Calculated properties

r2SCAN on r2SCAN+rVV10 geometries run on (2×2)-O/Ru(0001) (0.25 ML, hcp hollow), surface Ru atom (bonded to O and 9 Ru, and to W of the adsorbate; 1.2 Å below the adsorbate-free surface's top heavy atom) beside reacted WOCl4 (split into Cl3OW (on O and Ru) and Cl (on Ru)), coverage 0.99 per nm² (remark: other products may be lower) finished: ground-state Bader charge of Ru = 0.03 e, q_Bader(Ru) with the core hole (hole charge included) = -0.28 e